TiNbRu2 in Fm-3m, (211) surface by r²SCAN+rVV10 → work function 4.0 eV
Au1 Ba3 Ir1 in P2₁/m by DFT (r2SCAN) (remark: the magnetic order is undecided) → magnetic moment 0.0 μB/atom